Simulation summary

## wet-etch reaction in which aqueous F⁻ breaks the Si-Si bond of silicon modeled as a SiF₃-SiH(SiH₃)₂ cluster, 3 further explicit waters, etchant at 1 mol/L, associative path
DLPNO-CCSD(T)/CBS//B3LYP-D4 plus ωB97M-V/SMD solvation results
remark: this method missed its lab check; in ωB97M-V/SMD it lies below a neighboring minimum, so is no barrier from that side
ΔG_TS4 relative to the sum of the isolated reactants (transfer of 2 H, T = 25 °C): 13.9 kJ mol⁻¹

## water attack that cleaves the Ge–N bond of the oxidized germanium nitride surface model GeF₃-NH₂ in an aqueous medium, 3 further explicit waters, in pure water, associative path
DLPNO-CCSD(T)/CBS//B3LYP-D4 plus ωB97M-V/SMD solvation results
remark: this method missed its lab check
relative Gibbs energy of TS4 (Ge-O bond forming, 25 °C, separated reactants = 0): -30.1 kJ mol⁻¹
Gibbs free energy of the fourth intermediate (adduct) relative to the separated reactants at 25 °C: -55.1 kJ mol⁻¹
relative Gibbs free energy of TS5 vs. separated reactants (Ge–N cleavage with H transfer, 25 °C): 24.1 kJ mol⁻¹
Gibbs free energy of the product complex relative to the separated reactants at 25 °C: -72.9 kJ mol⁻¹

## the aqueous cleavage of the Si-O bond of Si(CH3)(OH)2-OSi(OH)3 (a cluster model of a low-k organosilicate) by HF2⁻ with NH4⁺, 3 further explicit waters, etchant at 1 mol/L, its parts already together, associative path
r2SCAN-D4/SMD//B3LYP-D4 results
remark: this method missed its lab check; in ωB97M-V/SMD it lies below a neighboring minimum, so is no barrier from that side
ΔG(TS4) vs. separated reactants (Si–O cleavage, 25 °C): 41.2 kJ mol⁻¹

## Si–N bond cleavage in the silicon nitride cluster model Si(NH₂)₂(OH)-N(SiH₃)₂ by HF with H₃PO₄ in aqueous solution, 3 further explicit waters, etchant at 1 mol/L, its parts already together, associative path
LC-ωPBE-D3(BJ)/SMD//B3LYP-D4 results
remark: this method missed its lab check
ΔG(TS4) vs. separated reactants (Si–O cleavage, 25 °C): -55.5 kJ mol⁻¹
Gibbs free energy of the fourth intermediate (adduct) relative to the separated reactants at 25 °C: -75.9 kJ mol⁻¹
Gibbs energy of the fifth transition state relative to the separated reactants (Si-O forms, 25 °C): -53.2 kJ/mol
relative Gibbs energy of intermediate 5 (adduct, 25 °C, separated reactants = 0): -81.0 kJ mol⁻¹
Gibbs energy of the sixth transition state relative to the separated reactants (2 H transfers, 25 °C): -58.4 kJ/mol
free-energy change for forming the sixth intermediate (adduct) from the separated reactants at 25 °C: -81.2 kJ mol⁻¹

## wet-etch step in which HF and H₃O⁺ cleave the Si-O bond of Si(CH₂CH₂CF₃)(OH)₂-OSiH₃, a cluster representing a low-κ film or a silane monolayer, in aqueous solution, 3 further explicit waters, etchant at 1 mol/L, its parts already together, associative path
PBE0-D3(BJ)/SMD//B3LYP-D4 results
remark: this method missed its lab check
ΔG(TS4) vs. separated reactants (Si–O cleavage, 25 °C): 53.9 kJ mol⁻¹
Gibbs free energy of the product complex relative to the separated reactants at 25 °C: 20.0 kJ mol⁻¹

## solution-phase hydrolysis, assisted by acetic acid, of the Si-N bond of Si(NHSiH₃)₂F-NHSiH₃ as a cluster model of silicon nitride, 3 further explicit waters, etchant at 1 mol/L, associative path
ωB97M-V/C-PCM//B3LYP-D4 results
remark: this method missed its lab check
ΔG(TS4) vs. separated reactants (Si–N cleavage, 25 °C): 25.5 kJ mol⁻¹
Gibbs free energy of the product complex relative to the separated reactants at 25 °C: 3.0 kJ mol⁻¹

## aqueous cleavage of the Si-P bond of SiH2(OH)-PH2 (a cluster model of phosphorus-doped silicon) by HF with H3O⁺, 3 further explicit waters, etchant at 1 mol/L, its parts already together, associative path
LC-ωPBE-D3(BJ)/SMD//B3LYP-D4 results
remark: this method missed its lab check
Gibbs energy of the fourth transition state relative to the separated reactants (Si-P breaks, Si-O breaks and H transfer, 25 °C): -4.5 kJ/mol
Gibbs free energy of the product complex relative to the separated reactants at 25 °C: -62.3 kJ mol⁻¹

## oxidation of the Si–Si bond in the silicon cluster model SiF₃-SiH₃ by HO₂⁻ in aqueous solution, 3 further explicit waters, etchant at 1 mol/L, multistep oxidation
r2SCAN-D4/SMD//B3LYP-D4 results
remark: this method missed its lab check
Gibbs energy of the fourth transition state relative to the separated reactants (Si-O forms, Si-Si breaks, O-O breaks and H transfer, 25 °C): -56.1 kJ/mol

## H₃PO₄ pathway for Si–O cleavage of the SiO_xN_y model cluster SiF₃-OSi(NH₂)₃ in water, 3 further explicit waters, etchant at 1 mol/L, associative path
ωB97M-V/C-PCM//B3LYP-D4 results
remark: this method missed its lab check
ΔG(TS4) vs. separated reactants (H transfer, 25 °C): -1.8 kJ mol⁻¹
Gibbs free energy of the fourth intermediate (adduct) relative to the separated reactants at 25 °C: -12.3 kJ mol⁻¹
Gibbs free energy at 25 °C of the fifth transition structure (breaking Si–O bond) referenced to the infinitely separated reactants: -4.3 kJ mol⁻¹
Gibbs free energy of the product complex relative to the separated reactants at 25 °C: -15.5 kJ mol⁻¹

## cleavage of the Ti–O bond by H₂O₂ (O–O bond retained) in water for the Ti(OH)₃-OTi(OH)₃ cluster model of TiO₂, 3 further explicit waters, etchant at 1 mol/L, a path on which the metal first binds the new group
PBE0-D3(BJ)/SMD//B3LYP-D4 results
remark: this method missed its lab check; includes the metal's uptake of water; the metal may hold too few waters; forms with a further bridge, which can be much lower, were left out
ΔG(TS4) vs. separated reactants (Ti–O cleavage, 25 °C): 28.6 kJ mol⁻¹

## aqueous scission of the silicon–nitrogen bond in Si(NH₂)₃-N(CH₃)SiH₃ (a molecular model for SiCN) by HF in the presence of H₃O⁺, 3 further explicit waters, etchant at 1 mol/L, its parts already together, associative path
ωB97M-V/SMD//B3LYP-D4 results
remark: this method missed its lab check
relative Gibbs energy of TS4 (Si-F bond forming, 25 °C, separated reactants = 0): -78.3 kJ mol⁻¹
Gibbs free energy of the fourth intermediate (adduct) relative to the separated reactants at 25 °C: -155.7 kJ mol⁻¹
Gibbs free energy of TS6 relative to the free reactants at 25 °C (H transfer): -118.5 kJ mol⁻¹
free-energy change for forming the sixth intermediate (adduct) from the separated reactants at 25 °C: -132.1 kJ mol⁻¹
ΔG(TS7) vs. separated reactants, Si–N bond breaking, T = 25 °C: -113.8 kJ mol⁻¹

## Ta-O cleavage by aqueous acetic acid in a TaO(OH)₂-OTaO(OH)₂ cluster representing Ta₂O₅, 3 further explicit waters, etchant at 1 mol/L, a path on which the metal first binds the new group
r2SCAN-D4/SMD//B3LYP-D4 results
remark: this method missed its lab check; includes the metal's uptake of water; the metal may hold too few waters; forms with a further bridge, which can be much lower, were left out
ΔG(TS4) vs. separated reactants (Ta–O cleavage, 25 °C): -51.0 kJ mol⁻¹
Gibbs free energy of the product complex relative to the separated reactants at 25 °C: -68.6 kJ mol⁻¹